Calculated properties

| formula | space group | case | theory | result |
|---|---|---|---|---|
| U2Co2Al | P4/mbm | (100) surface, 3.5 Å film | PBEsol | magnetization M 0.31 μ_B/atom |
| Ir3Zn (11-20) surface | #187 | 4.1 Å film | r2SCAN | workfunction 4.72 eV |